Simulation summary

[ωB97X-D3(BJ)] gaseous TaF3Cl2⁻, doublet, anion of: dichlorotrifluorotantalum: smallest F–Ta–F bond angle = 104 °, largest ∠F–Ta–F = 128 °